{"compound": "cubic Ba3NSn", "space_group": "Pm-3m", "method": "PET-OMAD-S (machine-learned potential)", "VRH shear modulus G [GPa]": 14.14, "VRH Young's modulus [GPa]": 37.18, "second-order elastic constant C11 [GPa]": 46.04, "second-order elastic constant C12 [GPa]": 27.21, "second-order elastic constant C44 [GPa]": 18.57, "Poisson's ratio (Hill)": 0.315}
{"compound": "hexagonal In2LiPtTi2", "space_group": "P-6m2", "method": "MACE-MPA-0 (machine-learned potential)", "remark": "without LO-TO splitting", "highest-frequency Γ mode without LO–TO splitting [cm⁻¹]": 406}
{"compound": "SrRhNi", "space_group": "Imma", "method": "DFT-r2SCAN", "formation energy [eV/atom]": -0.14}
{"compound": "orthorhombic C3Ge7", "space_group": "Imm2", "method": "SG4", "volume [Å³ per atom]": 15.6}
{"compound": "cubic zinc monoxide (ZnO)", "space_group": "F-43m", "system": "[110] axis strained uniaxially by -0.8%", "method": "Tersoff (force field)", "energy relative to the unstrained structure [meV/atom]": 0.374, "uniaxial stress σ (positive in tension) [GPa]": -1.354}
{"compound": "orthorhombic magnesium germanium diarsenide (MgGeAs2)", "space_group": "Pna21", "method": "SG4", "mh* (harmonic average over directions) [m₀]": 0.182}
{"compound": "cubic BaCd2", "space_group": "Fd-3m", "method": "DFT-r2SCAN", "volume [Å³ per atom]": 30.5}
{"compound": "trigonal Ca2S3Y", "space_group": "P-3m1", "method": "optB88-vdW", "density of states within about 0.2 eV of the Fermi energy [states/eV per atom]": 0.227}